First-principles data

With r2SCAN with half a core hole, we obtain for an O atom (of a hydroxyl; neighbours Zn at 1.95 Å (which has 4 O), Zn at 1.95 Å (4 O), Zn at 2.35 Å (4 O); H at 0.970 Å; 0.97 Å from the defect) at interstitial H (charge +1; as a hydroxyl; nearest metals Zn at 2.3 Å, Zn at 2.4 Å, Zn at 2.5 Å, Zn at 2.8 Å and Zn at 3.2 Å) in amorphous Ga-Zn oxide (Ga:Zn = 1:1) (1 eV broadening, energy scale calibrated to ZnO's measured peak) (remark: such values missed their lab check; a learned potential made the glass) a leading-edge position of the O K-edge XAS at σ_abs = 0.25 Mb of 534.21 eV, a center of mass of the O K-edge XAS spectrum between 528 and 548 eV of 540.06 eV, an O K-edge XAS peak position (1st of 3 peaks) of 537.3 eV, an O K-edge absorption peak energy (2nd of 3 peaks) of 544.3 eV and an energy of the 3rd of 3 absorption maxima at the oxygen K edge of 547.1 eV.
With r2SCAN+rVV10, we obtain for iPrOH adsorbed on amorphous HfO2 with 6.7 F per nm² (not dissociated, surface concentration 0.84E14 cm-2) (remark: not checked against measurements; one small patch, and a learned potential made the glass; the surface is metastable, as it has a lower form; a bond of the surface opens) an adsorption energy (negative if bound) of -1.66 eV.